DFT results

Ga2Ca3O6 in I4/mmm, #139 was studied in DFT (LDA), where its calculated electronic band gap equals 1.5 eV.
TiHfCa3O7 in I4mm, #107 was studied in mBJ, where its calculated electronic band gap equals 2.8 eV.
Nb5Si3 in I4/mcm, #140 (+1.5% uniaxial strain along [100]) was studied in hybrid DFT (HSE06), where its calculated electronic band gap equals 0.0 eV. Measurements on unstrained Nb5Si3 (I4/mcm) find a band gap of 0 eV (metallic, no gap).
Ga5Tl3C6 in Pm, #6 was studied in HSEsol, where its calculated electronic band gap equals 0.0 eV.
AlHf2C MAX phase in P63/mmc, #194 was studied in DFT (PBEsol), where its calculated electronic band gap equals 0.0 eV.
CdPb2S2Se in Imm2, #44 (+0.75% shear strain between [001] and [100]) was studied in hybrid DFT (HSE06), where its calculated electronic band gap equals 1.0 eV.
Pb3MgS4 in C2/m, #12 (+1% biaxial strain in the (001) plane) was studied in TPSSh, where its calculated electronic band gap equals 1.3 eV.
Mn2Ba6N6O in R-3, #148 was studied in hybrid DFT (HSE06), where its calculated electronic band gap equals 0.0 eV.